Calculated properties

compound; symmetry; system; method; result
Y3ScIn4; P4/mmm; -; AM05; DOS within ~0.2 eV of E_F 0.566 states/eV per atom
Sc4Pd2AuGa; R-3m; (10-10) surface, 5.4 Å film; DFT (PBEsol); DOS within ~0.2 eV of E_F 0.829 states/eV per atom
HfZr2Zn3; P4/mmm; -; r2SCAN meta-GGA; DOS within ~0.2 eV of E_F 0.220 states/eV per atom
CoAg3Cu2; P3m1; -; HSE06 hybrid DFT; "DOS within ~0.2 eV of E_F 0.259 states/eV per atom; degree of spin polarisation around E_F -12.16 %; largest atomic spin magnetic moment 1.956 μ_B"
W4Ni3; Cm; -; WC; DOS within ~0.2 eV of E_F 0.908 states/eV per atom
BaScSi; P4/nmm; (100) surface, 11.9 Å film; WC; DOS within ~0.2 eV of E_F 1.093 states/eV per atom
(10-10) Zr3Rh2AuAl3 surface; P-62m; 12.5 Å thick layer; r2SCAN meta-GGA; DOS within ~0.2 eV of E_F 0.575 states/eV per atom
TaB2; I41/amd; (100) surface, 4.8 Å film; HSE06 hybrid DFT; DOS within ~0.2 eV of E_F 0.260 states/eV per atom
Y5SbBi4; Immm; (100) surface, 6.6 Å film; DFT (PBEsol); DOS within ~0.2 eV of E_F 0.509 states/eV per atom
Sr2MgZn; Fm-3m; -; TM; "DOS within ~0.2 eV of E_F 0.811 states/eV per atom; average electron speed at the Fermi level 4.672 10⁵ m/s"
(100) Sc2MoSi2 surface; P4/mbm; 10.0 Å thick layer; DFT (PBEsol); DOS within ~0.2 eV of E_F 0.810 states/eV per atom
(110) TiNiZnIn surface; F-43m; 4.4 Å thick layer; r2SCAN meta-GGA; DOS within ~0.2 eV of E_F 0.976 states/eV per atom